According to r2SCAN meta-GGA, AlNiCu2S4 (P-42m) has an elastic shear modulus of 31 GPa and an elastic modulus of 82 GPa.
According to r2SCAN meta-GGA, TaTi2LiN4 (Pmma) has an elastic shear modulus of 198 GPa and an elastic modulus of 480 GPa.
According to r2SCAN meta-GGA, orthorhombic SnCd2O4 has an elastic shear modulus of 53 GPa and an elastic modulus of 142 GPa.
At the r2SCAN meta-GGA level, Be2Ge2As3P (C2) shows an elastic shear modulus of 61 GPa and an elastic modulus of 147 GPa.
At the r2SCAN meta-GGA level, Ta4TiN5 (R-3m) shows an elastic shear modulus of 223 GPa and an elastic modulus of 550 GPa.
At the r2SCAN+U+rVV10 level, V2ZnO6 (C2/c) shows an elastic shear modulus of 30 GPa and an elastic modulus of 79 GPa.
At the r2SCAN+U level, Fe2Ba3O6 (I4/mmm) shows an elastic shear modulus of 49 GPa and an elastic modulus of 127 GPa.
According to r2SCAN+rVV10, CuGe12Si16P3 (P1) has an elastic shear modulus of 62 GPa and an elastic modulus of 150 GPa.
According to r2SCAN+rVV10, Mo6Ta9CsN18 (P-62m) has an elastic shear modulus of 74 GPa and an elastic modulus of 193 GPa.
At the r2SCAN+rVV10 level, Cr2Li2O7 (Fdd2) shows an elastic shear modulus of 19 GPa and an elastic modulus of 49 GPa.
According to r2SCAN meta-GGA, AlNaC (P4/nmm) has an elastic shear modulus of 55 GPa and an elastic modulus of 134 GPa.
According to r2SCAN meta-GGA, Ta5W17GeSb (P4mm) has an elastic shear modulus of 112 GPa and an elastic modulus of 297 GPa.